Computed values

ωB97M-V//r²SCAN+rVV10 predicts that the etch step (*Si)SiF3 + HF(g) → *SiH + SiF4(g) (HF breaking the last Si-Si back bond; once the site has reacted with 2 HF) on (2×1)-reconstructed Si(100) carrying one H on every dimer atom (in-plane supercell area: 1.18 nm2) (remark: r2SCAN+rVV10 missed its lab check on barriers) has an energy barrier from the adsorbed state of 1.70 eV, an E_TS − E_separated reactants of 1.43 eV, a reverse activation energy from the adsorbed products of 3.19 eV and an effective activation energy E_a,eff (largest uphill climb from any state to a later one, desorption included) of 1.70 eV.
HSE06-D3(BJ)//r²SCAN+rVV10 predicts that the reaction O-H* + O-GaEt2* → (O)2GaEt* + C2H6 (later ligand exchange; following O-H* + GaEt3 → O-GaEt2* + C2H6; the grafted Ga is bonded to one O and one OH of the surface) on non-crystalline SiO2 with 4.1 surface OH per nm² (1.45 nm² simulation cell) (remark: r2SCAN+rVV10 missed its lab check on barriers; one patch of a glass that a learned potential made) has a reaction barrier of 1.09 eV and a reverse activation energy from the adsorbed products of 1.61 eV.